trigonal SnGeSi2O8 [P3]; rigid-ion Morse (force field); average volume per atom 19.9 Å3/atom
rhombohedral Li2Co3TaO8 [R-3m], uniaxial [0001] strain of -2%; PBEsol; unit-cell edge length a 5.799 angstrom; cell length c 13.59 angstrom; density ρ 6.287 g/cc; mean distance to the closest neighbouring atom 1.905 angstrom; shortest O–neighbor distance in the first coordination shell 1.889 angstrom; longest O–neighbour distance in the first coordination sphere 1.991 angstrom
trigonal ScSnGeSbSe5 [P3m1], under biaxial strain of -2% in the (0001) plane; rVV10 (remark: doubtful: the gap is so narrow that the bands may be inverted); conduction-band effective mass 0.57 mₑ
cubic ZnN2O6 [Pa-3], under biaxial strain of -1.5% in the (110) plane; PBEsol; hole conductivity effective mass (directional harmonic mean) 3.284 mₑ; strain energy per atom 1.549 meV per atom; ⟨σ∥⟩ (tension positive) -1.028 GPa
Si [Ia-3]; PET-OMAD-S (machine-learned potential); min. optical phonon freq. at Γ (imag. as negative) 107.0 cm⁻¹
brannerite-type thorium titanate; r2SCAN; static εr 31.0
monoclinic AuCu3Sn4 [C2/m]; PW91; E_f -0.01 eV/atom
rhombohedral La2FeAlO6 [R-3], (0001) plane strained biaxially by +3%, remaining dimensions unchanged; PBEsol; DOS near EF (about ±0.2 eV) 0.778 states/eV per atom; spin polarisation of the electronic states near the Fermi level -37.09 %; ⟨σ∥⟩ (tension positive) 8.360 GPa
La2Cu2Ag [P4/mbm], on the lattice of La2Cu2In; PBE+D3 (remark: doubtful); DOS near EF (about ±0.2 eV) 0.617 states/eV per atom
orthorhombic TiRu2IrO8 [Cmm2]; revTPSS (remark: doubtful: it includes the strain energy of another functional's geometry); E_f -1.34 eV/atom
monoclinic SrVF7 [P21/m]; PBE+U; unit-cell edge length a 4.882 angstrom; unit-cell parameter b 7.232 angstrom; cell length c 6.694 angstrom; lattice angle β of the conventional cell 95.30 deg
monoclinic In3N2P [Cm], +5.4% [001]/[010] shear strain; PBE; strain energy per atom 5.482 meV per atom; σ_shear 1.711 GPa
orthorhombic CsAlHf2S5O [Amm2]; PBE; E_f -1.49 eV/atom
cubic Ag2O [Pn-3m], -1.6% biaxial strain in the (001) plane; LDA; strain energy per atom -0.059 meV per atom; ⟨σ∥⟩ (tension positive) -0.001 GPa
orthorhombic ordered Ge0.5Si0.5O2 [Pmn21]; PBEsol; hole conductivity effective mass (directional harmonic mean) 1.270 mₑ
MgZnO2 [P3m1], P3m1 order with 33% unlike pairs; PBE; calculated energy band gap 1.53 eV [experiment: Mg0.5Zn0.5O (alloy): band gap 4.5 eV (film)]